Calculated properties

Calculations on the reaction Si-O + NH3 → Si-NH2 + H-O of one molecule with one Si-O bond in amorphous SiOₓ with x = 1.5 (modelled as Si44O66) (at one 1.63 Å bond picked for a low product, with the attacked Si bonded to 4 O, and the leaving O to 2 Si at an angle of 153° to the bond, with the molecule beside it, before it reacts) with r2SCAN+rVV10 (remark: the glass is a bond-switching model) yield an internuclear distance r between the attacked silicon and the leaving oxygen of 1.64 Å, a separation between the Si under attack and the incoming molecule's N of 3.57 Å, a separation between the incoming molecule's N and the transferred H of 1.02 Å and a distance between the leaving O and the transferred H of 3.55 Å.
Calculations on the reaction Si-O + H2S → Si-SH + H-O of one molecule with one Si-O bond in phosphosilicate glass with one P to eight Si (modelled as Si32P4O74) (at one 1.61 Å bond picked as typical, with the attacked Si bonded to 4 O, and the leaving O to 2 Si at an angle of 158° to the bond, with the molecule beside it, before it reacts) with r2SCAN+rVV10 (remark: the glass is a bond-switching model) yield an internuclear distance r between the attacked silicon and the leaving oxygen of 1.62 Å, a separation between the Si under attack and the incoming molecule's S of 4.01 Å, a separation between the incoming molecule's S and the transferred H of 1.34 Å and a distance between the leaving O and the transferred H of 4.00 Å.